Pb24O23S in Amm2, (011) surface
functional: r2SCAN+rVV10
surface energy: 0.42 J/m2

tetragonal Mg7WBe8Si16P32 in No. 82
functional: r2SCAN
formation energy: -0.38 eV/atom